Calculated properties

Compound	Symmetry	Theory	Result
triclinic Br4CsFeNa	P-1	r²SCAN+U+rVV10	m*_h (23° off [110]) 4.8 m₀; m*_h (18° off [1−10]) 6.1 m₀
RbTl2ReF8	P2/m	r²SCAN	m*_h (16° off [101]) 46 m₀
monoclinic C8H3NOS2	P21/c	r²SCAN+rVV10	hole effective mass along [100] 0.93 m₀
tetragonal Al2MgTe4	I-4	r²SCAN+rVV10	m_h* (ab plane) 1.0 m₀; c-axis hole effective mass 0.91 m₀
orthorhombic Au2CaGeSe4	I222	r²SCAN+rVV10	effective mass of holes in the b direction 0.40 m₀; c-axis hole effective mass 0.51 m₀; hole effective mass along [100] 2.2 m₀
Li2HgMnCl6	R3	r²SCAN+U	m_h* (ab plane) 2.9 m₀; c-axis hole effective mass 1.9 m₀
triclinic C17H16N2O4S	P-1	r²SCAN+rVV10	m_h* along [101] 1.6 m₀; m*_h (25° off [10−1]) 4.4 m₀; m_h* (2° from b*) 35 m₀
orthorhombic Cl8FeNa5	Cmmm	r²SCAN+U+rVV10	hole effective mass along [100] 5.4 m₀; c-axis hole effective mass 15 m₀; effective mass of holes in the b direction 26 m₀
trigonal S14Si2Y6Zn	P3	r²SCAN	m_h* (ab plane) 3.7 m₀; c-axis hole effective mass 6.2 m₀
triclinic Al3Ca2F3O12Sr7	P1	r²SCAN	m_h* (24° from b*) 1.7 m₀; hole effective mass at 21° from the a axis 3.0 m₀; m*_h (9° off [11−1]) 3.8 m₀
Li2AuNpO6	C2/m	r²SCAN	effective mass of holes in the b direction 1.3 m₀; hole effective mass at 14° from the c axis 1.6 m₀; m_h* (14° from a*) 3.1 m₀
orthorhombic F4FeK	Pnma	r²SCAN+U	c-axis hole effective mass 3.4 m₀; hole effective mass along [100] 6.3 m₀; effective mass of holes in the b direction 9.6 m₀